Computed values

We ran DFT (r2SCAN) on an extra K atom in amorphous Ru50Ta50 (relaxed from the largest voids, mean over sites) (remark: not checked against measurements; a learned potential made the glass) and found that its solution energy with respect to elemental bulk K is 5.43 eV and its solution energy at the easiest hop's saddle against bulk K is 6.72 eV.
When GeH(SiH3)(OH)-H(aq) (before any attack on the bond shown by the dash) is calculated with B3LYP-D4/C-PCM, the distance between the central Ge and the leaving H is 1.544 Å.
We ran transition-state theory on HSE06-D3(BJ)//r2SCAN+rVV10 on the reaction O-H* + MoO2Cl2 → O-MoO2Cl* + HCl at a full inhibitor layer of aniline (bound by aniline + OH* → C6H6N* + H2O; 2.3 per nm²) on hydroxylated monoclinic ZrO2(-111) with 4.5 bridging OH nm⁻² (1.33 nm² cell, gas at 10 Pa) (remark: not checked against measurements; from a constrained structure, not a true saddle; the products lie above the transition state; the separated products may be too high; with estimated vibrations) and found that its log10 of the site-normalised net rate (s⁻¹) at 250 °C, parallel reactions not considered is -2.7, its log10 of the site-normalised net rate (s⁻¹) at 400 °C, parallel reactions not considered is 0.9 and its log10 of the site-normalised net rate (s⁻¹) at 550 °C, parallel reactions not considered is 2.2.
When a technetium dopant on a gallium site in GaInO4Zn (space group P2/m, #10) (Ga and Zn ordered in rows, charge +2, spin 1, about Cs symmetry, nucleus: Tc with 5 O at 1.78 to 2.10 Å, part of the defect and with the most spin) is calculated with hybrid DFT (HSE06), the spin density integrated over the atom's Voronoi cell is 1.487 electrons, the s-projected spin magnetization within the atom's PAW sphere is 0.006 electrons, the d contribution to the site's PAW-sphere spin magnetisation is 1.437 electrons and the f-projected spin magnetization within the atom's PAW sphere is 0.001 electrons.